Simulation summary

Q: What does r2SCAN give for GdPd (Cmcm)?
A: The density is 9.58 g/cm³, the energy above competing phases is -62 meV/atom and the cohesive energy is 4.91 eV/atom.

Task: estimate the r2SCAN result for La3GaO6 (Cmc21).
Answer: lattice thermal conductivity in its best direction at 300 K by the Boltzmann equation in r2SCAN 4.19 W/(m K)

Q: What does r2SCAN give for the (40-1) face of LaNi2In2 (C2/m) (no spin)?
A: The work function is 3.77 eV.

Task: estimate the r2SCAN result for the (015) face of Sc2GaSn3 (Amm2).
Answer: surface energy 0.85 J/m²